Computed values

Q: What does r²SCAN+rVV10 give for C5H10Cl2CuN4 (P-1)?
A: The pressure derivative of the band gap is 14.1 meV/GPa, the calculated dE_g/d ln V is -0.18 eV, the calculated change in the smallest direct energy gap per unit volumetric strain is -0.10 eV, the volume scaling exponent of the magnetic moment is 0.01 and the bulk modulus (K) is 13.0 GPa.

Task: estimate the r2SCAN result for Au3MgPd3 (P63/m).
Answer: interband ε_2 at 0.5 eV 98, interband ε_2 at 0.75 eV 52, interband ε_2 at 1 eV 30, interband ε_2 at 1.25 eV 24, interband ε_2 at 1.5 eV 22 and interband ε_2 at 2 eV 16